unmodified β-Ga₂O₃(010) surface, reaction Ga(OCH3)* + CH3OH(g) → Ga(OCH3)2* + H* (on O) at a top Ga atom (originally bonded to 3 O), cell area 1.37 nm² by RPBE//r²SCAN+rVV10 (remark: not checked against measurements; the surface is metastable, as it has a lower form) -> reaction energy of the ligand's uptake -1.57 eV